Computed values

intermetallic LuAu₄ [#87] (at the r2SCAN equilibrium geometry) was studied in DFT-HSE06, where its (ρ₀λ)_a, constant mean free path equals 16.7 ×10⁻¹⁶ Ω m², its c-axis ρ₀λ figure of merit in the constant-mean-free-path approximation equals 15.5 ×10⁻¹⁶ Ω m² and its ρλ product (constant mean free path, from the direction-averaged conductivity) equals 16.3 ×10⁻¹⁶ Ω m².

Within rev-vdW-DF2 with spin-orbit coupling, a 4-layer stack of InSe in AbbA CaaC AccA CbbC stacking (sites labeled bottom to top, uppercase for anions and lowercase for cations) (remark: not checked against measurements) is found to have a mean on-site electrostatic potential of layer 2 with respect to that of layer 1 (layers labeled from the bottom) of 29.1 mV, a mean on-site electrostatic potential of layer 3 with respect to that of layer 2 (layers labeled from the bottom) of 0.0 mV and a mean on-site electrostatic potential of layer 4 with respect to that of layer 3 (layers labeled from the bottom) of -29.1 mV.

Ag at the Σ17 (410)[001] symmetric tilt grain boundary in fcc Cu (one solute atom per 0.79 nm²) was studied in DFT-PBEsol (remark: only its sign in r2SCAN was checked against measurements), where its Rice-Wang change in work of separation per solute atom, solute at its most stable site on either fracture surface (negative if embrittling) equals 0.06 eV.

A Zn atom (bonded to 4 O; 3.58 Å from the defect) at an O vacancy holding one H (charge -1; as H on metal; the missing O was bonded to 1 Ga and 2 Zn; nearest metals Ga at 1.9 Å, Zn at 2.0 Å, Zn at 2.5 Å, Zn at 3.5 Å and Zn at 3.6 Å) in amorphous In-Ga-Zn oxide (In:Ga:Zn = 1:1:4) was studied in LAK on r2SCAN geometries (remark: such values missed their lab check; a learned potential made the glass; metals trap two of the electrons, and in HSE06 such forms are almost never as stable as charge +1; includes a lasting rearrangement of the glass; the sign means little, as η is near 1), where its nuclear quadrupole coupling constant C_Q of ⁶⁷Zn equals 13.2 MHz.

Within transition-state theory on rev-vdW-DF2//r2SCAN+rVV10, (cyclopentadienyl)tris(dimethylamido)hafnium adsorbed on a full inhibitor layer of ethanethiol (bound by EtSH + OH* → C2H5S* + H2O; 3.3 per nm²), less one molecule per cell, on amorphous HfO2 with 6.7 OH per nm² (1.19 nm² cell, gas at 10 Pa) (remark: not checked against measurements; one patch of a glass that a learned potential made; with estimated vibrations) is found to have a log10 of the equilibrium fractional coverage by the intact molecule at 250 °C, ignoring reactions of -5.8.

gaseous ZnF(NH2) (name: amidofluorozinc) was studied in ωB97M-V//ωB97X-D3(BJ), where its Zn(4s) character of the attached electron's orbital at the anion's equilibrium geometry equals 52 %, its N(2p) character of the attached electron's orbital at the anion's equilibrium geometry equals 10 %, its F(2p) character of the attached electron's orbital at the anion's equilibrium geometry equals 5 %, its added-electron orbital character not attributable to occupied free-atom shells (geometry-optimized anion) equals 27 % and its √⟨r²⟩ of the excess-electron orbital at the anion's equilibrium structure equals 2.2 Å.

Within ωB97X-D3(BJ), gaseous AuMe2(PMe3)⁺ (singlet, cation of: dimethyl(trimethylphosphine)gold) is found to have a shortest center-to-ligand Au-C distance of 2.047 Å, a longest centre–ligand distance r_max(Au–C) of 2.059 Å, a R_Au–P of 2.397 Å, a C-Au-C bond angle of 82 °, a min ∠C-Au-P of 104 ° and a largest carbon–gold–phosphorus bond angle of 174 °.

A C atom (bonded to 2 H, C and S) of intact adsorbed EtSH on pristine TiN(100) (areal coverage of 0.86 per square nanometer) was studied in RPBE ΔSCF on r2SCAN+rVV10 geometries (remark: its lab check passed, but had no case like this; the hole is probably overscreened in this small cell), where its Fermi-referenced C 1s XPS binding energy calibrated to a single measured peak equals 286.42 eV.

the gas-phase reaction SiH3Cl → SiH2Cl + H was studied in RPBE//PBE0-D3(BJ) (remark: not checked against measurements), where its ΔH_298K of reaction equals 350.6 kJ/mol.

the reaction Cu(acac)2* + H* → Cu(acac)* + Hacac* on Al-terminated θ-CuAl2(001) (Hacac: acetylacetone (enol), acac: acetylacetonate) was studied in optB88-vdW//rev-vdW-DF2 (remark: the same calculation in rev-vdW-DF2 missed its lab check; a bond is so stretched that an adsorbate may be little more than its pieces; the barrier may be far too high, as the path may not begin at the reactant's lowest pose), where its activation energy relative to the separately adsorbed reactants equals 2.24 eV.

Within r2SCAN+rVV10, the reaction SiH2(g) → SiH2* (addition to dangling bonds; the Si atom bridges the two sites) at neighbouring atoms of two dimers in one row (bare Si and bare Si) on clean silicon (001) surface with a 2×1 reconstruction (2.36 nm² slab cell) (remark: a structure isn't fully relaxed) is found to have a ΔE_ZPE of the TS with respect to the separated reactants of 0.12 eV.

S replacing one Se atom in an isolated Janus WSSe monolayer of 2H type was studied in DFT-HSE06, where its stable charge state at midgap Fermi level equals 0.00 e and its only stable charge state equals 0.00 e.

Within optB88-vdW//r2SCAN+rVV10, the reaction [C6H4N3]* + MoCl5 → Cl* + [C6H4N3]MoCl4 at a full inhibitor layer of benzotriazole (bound by benzotriazole + OH* → C6H4N3* + H2O; 2.1 per nm²) on amorphous SiO₂ with 4.1×10¹⁴ OH/cm² (lateral cell area: 1.45 nm²) (remark: not checked against measurements; from a constrained structure, not a true saddle; one patch of a glass that a learned potential made; the slab has a lower form) is found to have an E_TS − E(separated reactants) of 0.89 eV and a barrier height measured from the adsorbed state of 1.94 eV.

Within DFT-PBEsol, the (410)[001] symmetric tilt CSL boundary (Σ = 17) in diamond-lattice Ge (remark: not checked against measurements) is found to have a work of separation of 1.60 J m-2.

the gas-phase dissociative electron attachment e⁻ + AlMe3(C2H4) → AlMe2(C2H4)⁻ + CH3 was studied in r2SCAN-D4//ωB97X-D3(BJ) (remark: not checked against measurements), where its thermochemical threshold E_th(0 K) equals 1.20 eV.

gaseous Re(OH)4 (name: tetrahydroxorhenium) was studied in r2SCAN-D4//ωB97X-D3(BJ) (remark: not checked against measurements), where its IE_v equals 8.20 eV, its adiabatic ionization energy equals 6.86 eV and its vertical electron affinity equals 0.90 eV.

An O atom (bonded to C, and to Al of the surface; one of 2 alike) of intact adsorbed CoCp(CO)2 on bare, unpassivated (0001) surface of the α polymorph of Al₂O₃ (areal coverage of 0.73 per square nanometer) was studied in PBEsol ΔSCF on r2SCAN+rVV10 geometries (remark: not checked against measurements; less sure, as electrons probably drifted into a level that the hole pulls down), where its core-level O 1s binding-energy shift (relative to O bonded to C in gaseous CoCp(CO)2) equals 0.74 eV.

An O atom (bonded to 2 In and 1 Ga; 2.85 Å from the defect) at an O vacancy holding one H (charge +1; as H on metal; the missing O was bonded to 1 In, 1 Ga and 1 Zn; nearest metals Ga at 2.0 Å, Zn at 2.0 Å, In at 2.2 Å, In at 3.2 Å and In at 3.3 Å) in a-InGaZnO (In:Ga:Zn = 4:2:3) was studied in LAK on r2SCAN geometries (remark: such values missed their lab check; a learned potential made the glass; includes a lasting rearrangement of the glass), where its oxygen-17 quadrupolar coupling C_Q equals 4.96 MHz.

Within ωB97M-V without VV10//ωB97X-D3(BJ), gaseous InH(OH2) (name: aquahydridoindium) (remark: not checked against measurements) is found to have a static electronic polarizability (α_xx + α_yy + α_zz)/3 of 9.23 Å^3.

Within rev-vdW-DF2, the reaction Mo(acac)3(g) + 0.4688 AlH3(N(CH3)3)(g) → Mo(s) + 0.4688 AlH3(g) + 51/16 CH2CCHCCH(g) + 0.4688 HCN(g) + 6 H2O(g) (acac: acetylacetonate) (remark: this method missed its lab check, putting depositions too far uphill) is found to have a ΔE_el for the reaction of 15.23 eV, a ΔG_rxn (200 °C, each gas at 1 bar) of 7.35 eV, a ΔG_rxn (300 °C, each gas at 1 bar) of 5.86 eV and a ΔG_rxn (400 °C, each gas at 1 bar) of 4.39 eV.

An In atom (bonded to 6 O; 3.98 Å from the defect) at interstitial H (charge -1; as H on metal; nearest metals Zn at 1.6 Å, Zn at 1.7 Å, Zn at 2.9 Å, Zn at 3.1 Å and In at 3.3 Å) in reduced-density amorphous InGaZnO₄ (ρ = 5.53 g cm⁻³) was studied in DFT-r2SCAN (remark: such values missed their lab check, which had only other elements; a learned potential made the glass; usually not the lowest form at this charge), where its C_Q(¹¹⁵In) equals -289 MHz and its η_Q equals 0.08.

m-phase ZrO₂ (P21/c), uncompensated V_O site fraction 3.12% (pseudomorphic to the polar phase's (001) plane biaxially strained by 0%, adopting its own minimum-energy orientation, Zr₃₂O₆₂ cell) was studied in r2SCAN+rVV10, where its volumetric mass density equals 5.847 g/cm^3 and its effective phonon frequency of the polar modes equals 354 cm-1.

Within PBE0-D3(BJ)/SMD//B3LYP-D4, the aqueous GaCl₂(H₂O)-PH₂ + OH⁻ reaction (Ga–P cleavage, GaP cluster model) (3 extra explicit H2O, [etchant] = 1 M, hydrolysis pathway) (remark: this method missed its lab check; the metal has fewer neighbors than in many solids, so may react far more easily than its film; the metal may hold too few waters; ωB97M-V's barriers on metals are below measured ones) is found to have a ΔG‡ at 25 °C (maximum rise in G from the reactants or any prior minimum) of 108.0 kJ/mol and a per-bond log10 TST rate (rate in s⁻¹) for 1 M etchant at T = 25 °C of -6.1.

wurtzite GaN co-doped with Be (25% of cation sites) and Sn (25% of cation sites) (0 GPa, Ga₂₄Be₁₂Sn₁₂N₄₈ quasirandom supercell, single configuration) was studied in r2SCAN+rVV10, where its ECN of N equals 3.8 and its mean bond distance of N to its bonded neighbours equals 1.925 Å.